Calculated properties

Task: estimate the r²SCAN+rVV10 result for perovskite GdScO3 ((001) film at -3% biaxial strain, space group P21/m, pseudocubic axes a ≤ b) (remark: this method missed its lab check; r2SCAN+rVV10 missed a lab check of how strain shifts anatase's soft mode).
Answer: soft-mode frequency along a 181 cm-1, soft-mode frequency along b 81 cm-1, soft-mode frequency along c 88 cm-1, soft-mode share of the ionic permittivity along a 0.17, soft-mode share of the ionic permittivity along b 0.19 and soft-mode share of the ionic permittivity along c 0.20

Q: What does ωB97M-V//ωB97X-D3(BJ) give for the gas-phase dissociative ionization e⁻ + AlMe2(NH2) → AlMe(NH2) + CH3⁺ + 2 e⁻ (remark: not checked against measurements)?
A: The thermochemical threshold energy at 0 K is 13.43 eV.

Task: estimate the LC-ωPBE-D3(BJ)/SMD//B3LYP-D4 result for the aqueous etch step in which H2O, aided by ethylenediamine (en), breaks the Si-O bond of the SiO2 model cluster Si(OH)3-OSiH3 (3 further explicit waters, etchant at 1 mol/L, an alternative to the lowest path found, associative path) (remark: this method missed its lab check).
Answer: Gibbs energy barrier at 25 °C (largest rise from the reactants or any minimum reached first) 53.8 kJ/mol

Q: What does rev-vdW-DF2 give for the band of the Al-N stretch of NH2 bonded to Al (mixed with the motion of the slab's own bonds; the lower in wavenumber of 2 such; 2 modes per cell) at the reacting site before the step N-H* + MoO2Cl2 → N-MoO2Cl* + HCl on (NH2 + H)/AlN(10-10) at full coverage (one NH2 atop each surface Al, one H atop each surface N) (0.9 nm² cell) (remark: not checked against measurements)?
A: The infrared intensity (per cell, field normal to the surface) is 0.9 km/mol.

Q: What does transition-state theory on optB88-vdW//r²SCAN+rVV10 give for RuO4 adsorbed on a full inhibitor layer of butanoic acid (bound by nPrCOOH + NH2* → C4H7O2* + NH3; 4.3 per nm²) on amorphous Si3N4 with 4.3 NH2 and 4.3 NH per nm² (1.16 nm² cell, gas at 10 Pa) (remark: not checked against measurements; one patch of a glass that a learned potential made; the slab has a lower form; with estimated vibrations)?
A: The log10 of the equilibrium fractional coverage by the intact molecule, ignoring reactions (250 °C) is -6.0.

Task: estimate the r²SCAN result for W at the Σ3 (112)[1-10] symmetric tilt grain boundary (coherent twin) in bcc Mo (1.37 solute atoms per nm²) (remark: this method missed its lab check; the solute's site lies off the boundary plane).
Answer: segregation energy from its most stable site in bulk Mo (negative if bound) (most stable site) 0.01 eV

Q: What does PBEsol (partly with r²SCAN force constants) + T-matrix and Boltzmann transport give for silver replacing indium in ZB InP (charge -2, no free-carrier scattering, 1e20 defects/cm³) (remark: the same calculation in r2SCAN missed its lab check on dopants that give free carriers; the defect's scattering is probably a little low; the change in the bonds probably reaches beyond the atoms calculated)?
A: The mean phonon-defect scattering rate from the force-constant change alone (0.5 THz) is 0.033 ns⁻¹, the mean phonon-defect scattering rate from the force-constant change alone (1 THz) is 1.1 ns⁻¹, the mean phonon-defect scattering rate from the force-constant change alone (1.5 THz) is 28 ns⁻¹, the mean phonon-defect scattering rate from the force-constant change alone (2 THz) is 39 ns⁻¹ and the mean phonon-defect scattering rate from the force-constant change alone (3 THz) is 3.2 ns⁻¹.

Q: What does dielectric-dependent range-separated hybrid r²SCAN give for N2 on Se's site in free-standing monolayer 2H-MoSe2 (remark: the same atoms are lower as another defect; such values missed their lab check)?
A: The transition level above valence band (+1/0) is 0.56 eV, the transition level below conduction band (+1/0) is 1.88 eV, the transition level relative to the vacuum level (+1/0) is -5.43 eV, the transition level above valence band (0/-1) is 2.10 eV, the transition level below conduction band (0/-1) is 0.33 eV and the transition level relative to the vacuum level (0/-1) is -3.88 eV.

Q: What does ωB97M-V/C-PCM//B3LYP-D4 with no outer waters and a literature proton hydration energy give for the deprotonation of [Ta(C6H6O7)(OH)3(H2O)] in water to give [Ta(C6H5O7)(OH)3]⁻, H2O and H⁺ (ligand, in any protonation state: citrate) (remark: the same calculation in ωB97M-V/SMD missed its lab check)?
A: The pKa at 25 °C is -5.8.

Task: estimate the r²SCAN+rVV10 result for HfCl4 adsorbed on a full inhibitor layer of ethanethiol (bound by EtSH + OH* → C2H5S* + H2O; 3.3 per nm²) on amorphous HfO2 film surface with an areal OH density of 6.7/nm² (1.19 nm² cell) (remark: not checked against measurements; includes a rearrangement of the surface; one patch of a glass that a learned potential made).
Answer: molecular adsorption energy (negative if bound) -1.43 eV

Q: What does r²SCAN ΔSCF on r²SCAN+rVV10 geometries give for a P atom (in Cl2OP; bonded to O and 2 Cl, and to Cu of the surface) of reacted POCl3 (split into Cl2OP (on Cu) and Cl (on Cu)) on clean (111) surface of copper (coverage 1.14 per nm²) (remark: its lab check passed, but had no case like this; other products may be lower)?
A: The core-level P 2p3/2 binding energy (from the Fermi level, calibrated to one measured line) is 131.85 eV.

Task: estimate the HSE result for iridium replacing aluminum in sapphire (Al2O3) (net spin 1 μB at charge -1 and 2 μB at charge -2) (remark: one charge is never the lowest (negative U); the spin is unsure; such energies were too low in their lab check).
Answer: vertical photoionization energy (electron release from charge -2) 2.87 eV and vertical emission energy if radiative (hole capture at charge -2) 5.24 eV

Q: What does r²SCAN+rVV10 give for a metal-ferroelectric-metal stack of (001)-oriented P4mm PbTiO3 and Pt(001) electrodes at zero bias (21 cation planes thick, ending in PbO, fcc Pt strained to fit the film, abrupt single-domain model, planes counted from the interface that the polarization points away from) (remark: not checked against measurements)?
A: The mean cation Bader charge in cation plane 19 is 1.43 e, the mean cation Bader charge in cation plane 20 is 2.29 e and the mean cation Bader charge in cation plane 21 is 1.16 e.

Task: estimate the r²SCAN+rVV10 result for a free-standing ZrO2 slab (parent phase: polar orthorhombic Pca21, orientation: (111), cation layers: 2) (polar axis c, with 4 H2O taken up on each face and 1 × (H⁺ taken off on the positive face and H⁺ added on the negative face) per 46 Å² cell) (remark: not checked against measurements).
Answer: mean bond length of OH bound to 2 cations (at the polarization's negative face) 2.23 Å, mean Bader charge of OH bound to 2 cations (at the polarization's negative face) -0.71 e, mean Bader charge of H2O bound to no cations (at the polarization's negative face) -0.02 e, mean bond length of H2O bound to 1 cation (at the polarization's negative face) 2.36 Å and mean Bader charge of H2O bound to 1 cation (at the polarization's negative face) 0.00 e

Q: What does ωB97M-V//r²SCAN+rVV10 with a CCSD(T) cluster correction give for the ligand transfer F* + AlCl(CH3)2 → CH3* + AlFCl(CH3), which hands CH3 to a top Si atom (originally bonded to 3 O and 1 F) on α-cristobalite SiO2(101) with an F coverage of 4.9 nm⁻² (1.63 nm² cell) (remark: not checked against measurements)?
A: The adsorption energy before reaction (negative if bound) is -0.56 eV, the reaction energy (from the separated reactants to the separated products) is -0.60 eV, the reaction energy (from the separated reactants to the adsorbed products, before desorption) is -1.22 eV and the desorption energy of the gaseous product is 0.63 eV.

Task: estimate the r²SCAN result for an O atom (bonded to 3 Ga at 1.85 to 1.90 Å) (the higher in coupling of 2 such) in amorphous In-Ga-Zn oxide (In:Ga:Zn = 1:2:1) (defect-free, quenched sample 4) (remark: such values missed their lab check; a learned potential made the glass).
Answer: quadrupole coupling C_Q of ¹⁷O 6.20 MHz and field-gradient asymmetry η 0.26